Simulation summary

F on O's site next to interstitial F in InGaZnO4 [P2/m] (Ga and Zn ordered in rows, charge 0, on the O site with 2 Ga at 1.89 to 1.90 Å and 2 Zn at 1.99 to 2.34 Å) was studied in DFT (r2SCAN) (remark: such values missed their lab check), where its initial-state O 1s binding-energy shift from the perfect crystal (one atom 3.3 Å from the defect's centre, the lower in value of 2 sorts there) equals -0.35 eV, its initial-state O 1s binding-energy shift from the perfect crystal (one atom 3.3 Å from the defect's centre, the higher in value of 2 sorts there) equals 0.08 eV, its initial-state O 1s binding-energy shift from the perfect crystal (one atom 3.8 Å from the defect's centre) equals 0.12 eV, its initial-state O 1s binding-energy shift from the perfect crystal (one atom 4.0 Å from the defect's centre) equals 0.24 eV, its initial-state O 1s binding-energy shift from the perfect crystal (one atom 5.0 Å from the defect's centre) equals -0.33 eV and its initial-state O 1s binding-energy shift from the perfect crystal (one atom 5.4 Å from the defect's centre) equals -0.37 eV.
A nitrogen interstitial defect adjacent to a nitrogen interstitial defect in baddeleyite-type hafnium(IV) oxide (charge state -2, at the O site coordinated by 3 Hf at 2.04–2.14 Å) was studied in DFT (r2SCAN) (remark: such values missed their lab check), where its initial-state O 1s binding-energy shift from the perfect crystal (one atom 3.3 Å from the defect's centre) equals -0.53 eV, its initial-state O 1s binding-energy shift from the perfect crystal (mean over 2 atoms 3.4 Å from the defect's centre) equals -0.48 eV, its initial-state O 1s binding-energy shift from the perfect crystal (one atom 3.7 Å from the defect's centre) equals -0.33 eV, its initial-state O 1s binding-energy shift from the perfect crystal (one atom 4.1 Å from the defect's centre) equals -0.51 eV and its initial-state O 1s binding-energy shift from the perfect crystal (one atom 5.0 Å from the defect's centre) equals -0.48 eV.
An aluminum dopant on a silicon site adjacent to a germanium dopant on a silicon site in α-quartz silicon(IV) oxide (charge state -1) was studied in DFT (r2SCAN) (remark: such values missed their lab check), where its initial-state O 1s binding-energy shift from the perfect crystal (one atom 3.0 Å from the defect's centre) equals -0.74 eV, its initial-state O 1s binding-energy shift from the perfect crystal (one atom 3.2 Å from the defect's centre) equals -0.69 eV, its initial-state Si 2p binding-energy shift from the perfect crystal (one atom 3.5 Å from the defect's centre, the lower in value of 2 sorts there) equals -1.28 eV, its initial-state Si 2p binding-energy shift from the perfect crystal (one atom 3.5 Å from the defect's centre, the higher in value of 2 sorts there) equals -0.74 eV, its initial-state O 1s binding-energy shift from the perfect crystal (one atom 3.7 Å from the defect's centre) equals -0.91 eV and its initial-state Si 2p binding-energy shift from the perfect crystal (one atom 3.8 Å from the defect's centre) equals -1.29 eV.
Ir on In's site in bixbyite In2O3 [Ia-3] (charge 0, on the In site with 6 O at 2.18 Å) was studied in DFT (r2SCAN) (remark: such values missed their lab check), where its initial-state O 1s binding-energy shift from the perfect crystal (mean over 6 atoms 2.1 Å from the defect's centre) equals 0.25 eV.
Within DFT (r2SCAN), an oxygen vacancy adjacent to a hydrogen interstitial defect in alpha-aluminum(III) oxide (charge state -3) (remark: such values missed their lab check) is found to have an initial-state O 1s binding-energy shift from the perfect crystal (one atom 3.0 Å from the defect's centre) of -2.21 eV, an initial-state O 1s binding-energy shift from the perfect crystal (one atom 3.3 Å from the defect's centre) of -1.75 eV, an initial-state O 1s binding-energy shift from the perfect crystal (one atom 3.9 Å from the defect's centre) of -1.96 eV and an initial-state O 1s binding-energy shift from the perfect crystal (one atom 5.6 Å from the defect's centre) of -1.58 eV.
Y on Zr's site in monoclinic ZrO2 [P21/c] (charge -1) was studied in DFT (r2SCAN) (remark: such values missed their lab check), where its initial-state O 1s binding-energy shift from the perfect crystal (one atom 3.6 Å from the defect's centre) equals -0.17 eV.